formula	space group	functional	result
Ag₆AuSn	Pmm2	DFT (r2SCAN)	Re εr at 633 nm wavelength -19; imaginary dielectric function ε2(633 nm) 12
Sr₂Te₂S₅	P1̄	r2SCAN+rVV10 shifted to the HSE06 gap	n∞ 2.93; optical permittivity ε_opt 8.59; real refractive index (589 nm) 2.77; optical birefringence (λ → ∞) 1.324; Δn(589 nm) 0.750; direct absorption edge (α = 1 μm⁻¹) 1.40 eV
hexagonal plutonium(III) hydride	P6₃/mmc	hybrid DFT (HSE06)	computed VBM–CBM gap 1.08 eV
RaAcAgS3	C2/m	r2SCAN+rVV10	distance between the nearest silver and sulfur atoms 2.66 angstrom; distance between the nearest actinium and sulfur atoms 2.93 angstrom; distance between the nearest radium and sulfur atoms 3.21 angstrom
Ag2NiGaF8	P2/m	r2SCAN+U	on-site magnetic moment m_Ag 0.32 Bohr magnetons; on-site magnetic moment m_Ni 1.76 Bohr magnetons
La14Co3Pt6	P3m1	DFT (r2SCAN)	DOS at the Fermi level (SOC included) 0.91 per eV per atom; cohesion energy calculated with SO coupling 4.96 eV atom⁻¹
MgIrPtIn	F-43m	DFT (r2SCAN)	distance between the nearest iridium and indium atoms 2.76 angstrom; distance between the nearest magnesium and iridium atoms 2.76 angstrom; distance between the nearest magnesium and platinum atoms 2.76 angstrom
Sc₃Cu₄Ga₄	Immm	DFT (r2SCAN)	distance between the nearest copper and gallium atoms 2.43 angstrom; distance between the nearest scandium and gallium atoms 2.87 angstrom